First-principles data

[DFT-PBEsol] RuCo3Si4 (R3), Al substituting for Si (next to 6 Co, 1 Ru and 6 Si), 6.25% Al (remark: doubtful): electronic density of states near the Fermi level (within about 0.4 eV) = 0.552 states/eV per atom, electron spin polarization in an energy window around EF = -22.64 %
[AM05] TaSiC2 (P3m1, trigonal), neutral C vacancy (site 6 of 6), simulation box of 36 atoms: electronic density of states near the Fermi level (within about 0.4 eV) = 0.305 states/eV per atom